Simulation summary

According to SCAN, Nb2FeCo3 (P63/mmc) has a density of states within about 0.4 eV of the Fermi energy of 1.143 states/eV per atom, a spin polarization around the Fermi energy of -5.53 % and a maximum spin magnetic moment on a single atom of 2.693 μ_B.